First-principles data

Crystal & Space group & System & Functional & Result \\
\hline
Ca3 Ir1(010) slab & Pnma, orthorhombic & slab: large & learned potential, on a structure that it relaxed and DFT didn't & E_ads of OH (MLIP energy and geometry, no DFT relaxation) -2.32 eV; E_ads of OOH (MLIP energy and geometry, no DFT relaxation) 1.30 eV; ΔE_ads(OH) − ΔE_ads(OOH) predicted by a machine-learning force field (MLFF) on a structure relaxed by the MLFF rather than DFT -3.616 eV \\
Ca2 Ni3 O8(310) slab & C2/m, monoclinic & slab: large & learned potential, on a structure that it relaxed and DFT didn't & E_ads of OH (MLIP energy and geometry, no DFT relaxation) 0.36 eV \\
C4 Ti3 W1(01-18) slab & R-3m, rhombohedral & slab: large & learned potential, on a structure that it relaxed and DFT didn't & E_ads of OH (MLIP energy and geometry, no DFT relaxation) 0.01 eV \\